Calculated properties

rev-vdW-DF2//r2SCAN+rVV10 predicts that an inhibitor layer of acetic acid (bound by AcOH + OH* → C2H3O2* + H2O) on amorphous HfO2 with 6.7 OH per nm² (1.19 nm² cell) (remark: r2SCAN+rVV10 missed its lab check on layers' densities and losses; one patch of a glass that a learned potential made) has a saturation coverage (until sites run out or further molecules gain over 1.0 eV less than the first) of 6.7 molecules per nm². rev-vdW-DF2 predicts that the decomposition of surface-bound CNHC to surface-bound CNC and hydrogen adatom on Ni(111) has a N-H distance in the transition state (breaking bond) of 1.42 Å, a magnitude of the transition state's imaginary frequency (rigid slab) of 1489 cm-1, a net Bader charge on the adsorbate in the transition state of -0.85 e and a zero-point correction to the forward barrier of -0.21 eV. r2SCAN+rVV10 gives the reaction Ru(dmbd)(CO)3 → Ru(CO)3* + dmbd* (Ru(dmbd)(CO)3 = tricarbonyl(2,3-dimethylbutadiene)ruthenium) at a full inhibitor layer of butanethiol (bound by BuSH → C4H9S* + ½ H2; 5.6 per nm²) on pristine (100) surface of TiN (1.78 nm² cell) (remark: not checked against measurements; from a constrained structure, not a true saddle; its electronic state is in doubt; the inhibitors move aside, over an unknown barrier; the reference layer relaxed to a lower form) an activation barrier (from the adsorbed state) of 6.38 eV. r2SCAN + Boltzmann transport with a constant mean free path gives orthorhombic Hf2CuSi4 (Cmcm) (r2SCAN structure, axes c < a < b) (remark: not checked against measurements) a transverse orbital magnetoresistance Δρ/ρ (averaged over three axes, with field times mean free path at 100 T nm) of 3.4 %, a transverse orbital magnetoresistance Δρ/ρ (averaged over three axes, with field times mean free path at 1000 T nm) of 90 %, a longitudinal orbital magnetoresistance Δρ/ρ (averaged over three axes, with field times mean free path at 100 T nm) of 1.5 % and a longitudinal orbital magnetoresistance Δρ/ρ (averaged over three axes, with field times mean free path at 1000 T nm) of 22 %.